crystal, symmetry, system, theory, "ratio of coherences' conductivity κC to total lattice thermal conductivity at 300 K (Boltzmann equation, machine-learned force field) [%]", "τ_4ph⁻¹/τ_tot⁻¹ for heat-carrying phonons at T = 300 K (machine-learned potential, Boltzmann equation) [%]", phonon MFP at 50% of cumulative κL at 300 K from the Boltzmann transport equation with an MLIP [nm], "lattice thermal conductivity κa at 300 K (Boltzmann transport, ML potential) [W m⁻¹ K⁻¹]", "lattice contribution to the thermal conductivity along b at 300 K (Boltzmann transport, ML interatomic potential) [W m⁻¹ K⁻¹]", c-axis κ_lat at 300 K from Boltzmann transport with a machine-learned force field [W m⁻¹ K⁻¹]
Fe4B6O13, "I-43m, #217", "temperature: 300, grain: 20", "Boltzmann equation in PET-OMat, on a structure that the potential relaxed and DFT didn't", 2.72, 4.1, 100.8, 17.10, 17.10, 17.10